Computed values

WPCl (P-6m2), at 1 GPa
functional: rev-vdW-DF2
lattice constant a: 3.021 angstrom
lattice parameter c: 13.04 angstrom
density ρ: 8.065 g/cc
mean distance to the closest neighbouring atom: 2.510 angstrom